First-principles data

According to MACE-MPA-0 (machine-learned potential), Zn3CdAs4O14 in P1 (remark: doubtful: the cell and its end members may not have kept one structure) has an enthalpy of mixing ΔH_mix from the P-1 end members Zn2As2O7 and Cd2As2O7 of 4.577 meV/atom.